First-principles data

[a collision-limit estimate on ωB97M(2)//PBE0-D3(BJ)] gas-phase reaction SnMe3(Me-amd) → SnMe3 + Me-amd, Me-amd: N,N'-dimethylacetamidinato (remark: not checked against measurements): log10 of an upper bound on the high-pressure rate constant in s⁻¹ (200 °C) = -15.1, log10 of an upper bound on the high-pressure rate constant in s⁻¹ (300 °C) = -9.0, log10 of an upper bound on the high-pressure rate constant in s⁻¹ (400 °C) = -4.7
[binary-encounter-Bethe (BEB) theory on Hartree-Fock orbitals with an ωB97M-V threshold] gaseous W(NH2)3, name: triamidotungsten (remark: not checked against measurements; Hartree-Fock's electronic state may differ from DFT's): total electron-impact ionization cross section at 8 eV = 0.0898 Å², total electron-impact ionization cross section at 10 eV = 0.493 Å², total electron-impact ionization cross section at 12 eV = 1.46 Å², total electron-impact ionization cross section at 15 eV = 3.07 Å², total electron-impact ionization cross section at 20 eV = 5.94 Å², total electron-impact ionization cross section at 30 eV = 9.81 Å²
[PBEsol on r2SCAN geometries] metal-insulator-metal structure with Mo(110) electrodes and an amorphous Al2O3 dielectric, model's 7 Mo atoms bonded to ten Mo and one O in the electrode in a stack (remark: atoms' shifts narrowly missed their lab check; one small model of the interface; the stack has a lower, rebuilt form): mean initial-state Mo 3d binding-energy shift (relative to the mean line inside the electrode) = 0.09 eV, lowest initial-state Mo 3d binding-energy shift (relative to the mean line inside the electrode) = -0.03 eV, highest initial-state Mo 3d binding-energy shift (relative to the mean line inside the electrode) = 0.20 eV
[DFT (r2SCAN)] beta-Si3N4, C_{Si}-P_{Si} pair, charge -1, C1 symmetry, local vibrational mode: the highest of 5, mainly a stretch of N-P: isotope shift of the harmonic wavenumber (¹⁵N in place of ¹⁴N at an N 1.54 Å from the defect's P) = -33.3 cm-1
[r2SCAN-D4//ωB97X-D3(BJ)] the reactant complex of the gas-phase reaction Al(CH3CH(CH3)O)(CH3)2 + Si(OH)(CH3)(OSiH3)2 → Al(OSi(CH3)(OSiH3)2)(CH3)2 + CH3CH(CH3)OH, singlet; second reactant: a molecular model of a silanol beside a methyl; surface modeled: a low-k organosilicate (remark: not checked against measurements): enthalpy at 298 K relative to the separated reactants = -100.0 kJ/mol
[RPBE//r2SCAN+rVV10] initially bare NiSi(010), in the setting Pnma, whose b is the shortest axis, after adsorbing 0.9 Br per nm², reaction 1/2 Br2(g) → Br(surface), 1.13 nm² cell (remark: not checked against measurements; the starting surface has a lower form): mean reaction energy (from zero up to this coverage) = -1.69 eV
[DFT (PBEsol)] PbTaSe2 (P-6m2), DFT-r2SCAN optimised crystal structure (remark: the lattice has imaginary phonons at 295 K in one or more functionals): mean Fermi velocity = 7.25 ×10⁵ m/s
[RPBE ΔSCF on r2SCAN+rVV10 geometries] pristine Cu(111), N atom (bonded to H, C and N) of intact adsorbed 1,2,4-triazole, surface coverage 1.14 nm⁻² (remark: not checked against measurements): core-level N 1s binding-energy shift (relative to N bonded to H, C and N in gaseous triazole, after adding the adsorbate-free surface's work function) = -1.61 eV
[ωB97X-D3(BJ)] gaseous SiF⁺, singlet, cation of: fluorosilylidyne radical: Si-F distance = 1.540 Å
[r2SCAN+rVV10//rev-vdW-DF2] the reaction NH* → H* + N* on Rh(111) precovered with 13.9 F per nm², 1.01 nm² cell (remark: not checked against measurements; an adsorbed atom has sunk below the surface; the slab's lower magnetic state isn't used): reaction energy (each species adsorbed separately) = 1.28 eV
[RPBE ΔSCF on r2SCAN+rVV10 geometries] bare RuAl(110), surface Ru atom (bonded to 6 Al and 4 Ru, and to F of the adsorbate; level with the adsorbate-free surface's top heavy atom) beside intact adsorbed WF6, coverage 1.00 per nm² (remark: its lab check passed, but had no case like this; partly dissociated, with a bond stretched by over 18%; at best metastable, as a reacted form is lower): core-level Ru 3d5/2 binding-energy shift (relative to the substrate's own line) = -0.04 eV
[PBEsol on r2SCAN geometries] iridium in place of an tungsten atom in amorphous W39Si23N38, mean across local environments, one per site (remark: not checked against measurements; a learned potential made the glass): substitution energy (against bulk Ir and bulk W) = -0.04 eV
[PBE0-D3(BJ)//ωB97X-D3(BJ)] gaseous LaFCl2, name: dichlorofluorolanthanum (remark: not checked against measurements): adiabatic ionization energy = 9.82 eV, vertical electron affinity = 1.20 eV, adiabatic electron affinity = 1.22 eV, anion vertical detachment energy = 1.42 eV
[transition-state theory with Eckart tunneling on PBE0-D3(BJ)//ωB97X-D3(BJ)] the gas-phase addition WOCl4 + SiH4 → W(SiH3)(OH)Cl4 (remark: not checked against measurements; may be far slower at low pressure): log10 of the rate constant in cm³ molecule⁻¹ s⁻¹ (100 °C, high-pressure limit) = -38.5, log10 of the rate constant in cm³ molecule⁻¹ s⁻¹ (200 °C, high-pressure limit) = -33.3, log10 of the rate constant in cm³ molecule⁻¹ s⁻¹ (300 °C, high-pressure limit) = -29.8, log10 of the rate constant in cm³ molecule⁻¹ s⁻¹ (400 °C, high-pressure limit) = -27.2
[RPBE//rev-vdW-DF2] the reaction CH3N(CH2)CH2* + O* → CH3N(CH)CH2* + OH* on Mo(110): activation barrier from the separately adsorbed reactants = 1.38 eV
[r2SCAN ΔSCF on r2SCAN+rVV10 geometries] bare AlN(10-10), F atom (bonded to Al of the surface; one of 2 alike) of reacted WF6 (split into F4W (on Al and N) and 2 × F (on Al)), coverage 1.08 per nm² (remark: not checked against measurements; other products may be lower): core-level F 1s binding-energy shift (relative to F bonded to W in gaseous WF6) = -4.68 eV, initial-state part of the F 1s shift (relative to F bonded to W in gaseous WF6) = -4.15 eV, final-state (screening) part of the F 1s shift (relative to F bonded to W in gaseous WF6) = -0.53 eV
[optB88-vdW//r2SCAN+rVV10] bare TiN(100), WF6 adsorbed on a full inhibitor layer of acetic acid (bound by AcOH → C2H3O2* + ½ H2; 5.6 per nm²), 1.78 nm² cell (remark: not checked against measurements; its electronic state is in doubt; the adsorbed precursor is ionized, so this holds only at about one per cell): molecular adsorption energy (negative if bound) = -1.02 eV
[CCSD(T)//ωB97X-D3(BJ)] gaseous PO2(OH), name: hydroxodioxophosphorus (remark: not checked against measurements): vertical ionization energy = 12.56 eV, adiabatic ionization energy = 12.05 eV, vertical electron affinity = 0.36 eV, adiabatic electron affinity = 1.33 eV, anion vertical detachment energy = 2.59 eV
[PBE0-D3(BJ)//ωB97X-D3(BJ)] the gas-phase dissociation MoHF5 → MoHF4 + F (remark: not checked against measurements): bond dissociation energy at 0 K = 3.34 eV
[HSE06 on r2SCAN geometries] amorphous In-Ga oxide (In:Ga = 2:1), In atom (bonded to 6 O at 2.05 to 2.44 Å), defect-free, quenched sample 2 (remark: such values missed their lab check, which had only other elements; a learned potential made the glass): quadrupole coupling C_Q of ¹¹⁵In = -228 MHz
[DFT (PBEsol)] interfacial B in the Mo(110)/Ti-TiN(111) coincidence interface (Ti-terminated TiN), 1 solute per 0.98 nm², 14:13 surface unit cell match, twist angle 0.8°, TiN strain 0.2% and -2.7% (remark: the same calculation in r2SCAN missed its lab check; an idealized interface, with no sites tried inside the TiN): Rice-Wang change in the work of separation per solute atom (negative if embrittling) (solute on the TiN fracture surface) = 0.86 eV
[PBE0-D3(BJ)] gaseous GaMe3(OMe2): dipole moment = 3.37 D, HOMO energy = -6.85 eV, calculated HOMO-LUMO gap = 6.50 eV, zero-point energy = 496.1 kJ/mol, standard entropy at 298 K = 472 J/(mol K), harmonic wavenumber of the strongest infrared band = 736 cm-1
[DFT (r2SCAN)] InAs (F-43m) with Ge on 3.12% of the In sites (5.6×10²⁰ cm⁻³), periodic array of neutral dopants, at the undoped r2SCAN+rVV10 lattice, site symmetry -43m (remark: not checked against measurements): mean nearest-neighbor distance of Ge = 2.523 Å, displacement of Ge from the lattice site = 0.00 Å, mean nearest-neighbor distance of the replaced atom in the undoped host = 2.634 Å
[r2SCAN + SOC + Boltzmann transport with a constant mean free path] orthorhombic PtBi2, r²SCAN geometry, a < b < c setting (remark: the same calculation in r2SCAN missed its lab check; without dispersion, so weakly bound layers or chains may lie too far apart): apparent carrier density from the size of the mean Hall coefficient at 295 K = 0.198 ×10²² cm⁻³, Hall mobility at 295 K per nm of mean free path = 4.34 cm²/(V s)
[CCSD(T)//ωB97X-D3(BJ)] electron-induced dipolar dissociation of gaseous RuCl2Br into Cl⁻ and RuClBr⁺ (remark: not checked against measurements): thermochemical threshold energy at 0 K = 8.47 eV
[DFT (r2SCAN)] MnP-type NiSi(010) / about 10 Å of melt-quenched TaN / MnP-type NiSi(010) junction, lowest total energy among 3 small samples, stack order bottom → top, close-packed rows aligned parallel (remark: a learned potential made the glass): mean Bader charge of the interlayer's N atoms = -1.69 e, mean Bader charge of the interlayer's Ta atoms = 1.80 e
[r2SCAN-D4//ωB97X-D3(BJ)] the gas-phase dissociation V(CF3)Cl3 → V(CF3)Cl2 + Cl (remark: not checked against measurements): bond dissociation energy at 0 K = 3.69 eV
[scalar-relativistic PBE0] Ti–Se pair (neutral atoms, isolated), collision: head-on, energy: CM frame, electronic state: lowest found (remark: not checked against measurements): distance of closest approach (at 1 eV) = 1.701 Å, distance of closest approach (at 3 eV) = 1.643 Å, distance of closest approach (at 10 eV) = 1.504 Å, distance of closest approach (at 30 eV) = 1.297 Å, distance of closest approach (at 100 eV) = 1.028 Å, distance of closest approach (at 300 eV) = 0.782 Å
[r2SCAN + T-matrix and Boltzmann transport] monoclinic Ga2O3, Na_{Ga}, Ga_oct site, q = -2, 1×10²⁰ defects cm⁻³, without phonon-electron scattering, cell with b < c < a (remark: this method missed its lab check on dopants that give free carriers; the defect's scattering is probably a little low): lattice thermal conductivity at 300 K (along a) = 12.8 W/(m K), lattice thermal conductivity at 300 K (along b) = 20.0 W/(m K), lattice thermal conductivity at 300 K (perpendicular to a and b) = 16.7 W/(m K)
[r2SCAN+rVV10//rev-vdW-DF2] the reaction CHCH2CHC* → CCH2CHC* + H* on Ir(211) (remark: not checked against measurements): reaction energy (each species adsorbed separately) = -0.82 eV
[DFT (r2SCAN)] melt-quenched amorphous InGaZnO4 (quench rate 270 K/ps), Ga atom (bonded to 5 O; to 4 O without the defect; 3.81 Å from the defect) at an O vacancy holding two H (charge +2; as one H on metal and a hydroxyl; the missing O was bonded to 1 In, 1 Ga and 2 Zn; nearest metals Ga at 1.8 Å, Zn at 2.1 Å, In at 2.3 Å, Zn at 2.5 Å and Zn at 3.3 Å) (remark: such values missed their lab check; a learned potential made the glass): quadrupole coupling C_Q of ⁷¹Ga = -11.6 MHz, field-gradient asymmetry η = 0.27
[ωB97M-V/SMD//B3LYP-D4] TS1 (aqueous In–O cleavage by HF2⁻, In(OH)F(H2O)-OIn(OH)2(H2O) cluster model of In2O3), 3 further explicit waters, etchant at 1 mol/L, a path on which the metal first binds the new group; at this point: In-F forms and In-O breaks: In-O Wiberg bond order (bond to the leaving group) = 0.40, intrinsic atomic orbital charge on the central In = 1.61 e, intrinsic atomic orbital charge on the leaving O = -0.90 e, In-F Wiberg bond order (forming bond) = 0.16